Calculated properties

At the PBEsol level, the rock-salt SrO(110) surface (thickness t = 3.6 Å) shows a conduction band minimum below the vacuum level of 1.31 eV. In the lab, SrO (Fm-3m) shows an electron affinity of 1 eV.

According to HSE06, a 2D form of CrPSe4 (space group C2/m, #12) (1-layer slab) has a conduction band minimum below the vacuum level of 4.85 eV.

According to PBE+D3, the theta-Al2O3(100) surface (thickness t = 5.7 Å) has a conduction band minimum below the vacuum level of 2.73 eV. In the lab, Al2O3 (amorphous) shows an electron affinity of 3 eV.

At the PBE level, a (010) slab of AgCuSnSe3 (silver copper tin selenide) (space group Cm, #8) (thickness t = 6.2 Å) shows a conduction band minimum below the vacuum level of 4.84 eV.